First-principles data

Ca2F2O2 (C2/m, no. 12); an optimally tuned hybrid; calculated energy gap: 8.21 eV
V12Al3C8 (P63/mcm); DFT (r2SCAN); calculated energy gap: 0.00 eV
Ag3LiO2 (Ibam, no. 72); hybrid DFT (HSE06); calculated energy gap: 1.84 eV
Bi2Ge2S5 (P-3m1, no. 164); G0W0 with spin-orbit coupling; calculated energy gap: 0.74 eV
BiLi60O60Ta11 (C2/m, no. 12); hybrid DFT (HSE06); calculated energy gap: 4.58 eV
BiFeO6SrTi (R3, no. 146); hybrid DFT (HSE06); calculated energy gap: 3.67 eV
cubic pyrochlore lead pyrotantalate; hybrid DFT (HSE06); calculated energy gap: 2.58 eV
Ga7SbSe20 (Cm, no. 8); G0W0 with spin-orbit coupling; calculated energy gap: 1.62 eV